According to DFT-r2SCAN, hafnium digermanide (No. 180) (using the TaGe2 cell parameters) (remark: without LO-TO splitting) has a maximum zone-center phonon frequency (no LO-TO splitting) of 262 1/cm.